| Compound | Space group | Functional | Remark | ΔE_mix vs. P6̄2m Ti₆BSb₂ and P6̄2m Zr₆BSb₂ [meV/atom] |
|---|---|---|---|---|
| ZrTi₅BSb₂ | Amm2 | vdW-DF-C09 | doubtful: it includes the strain energy of another functional's geometry | -9.150 |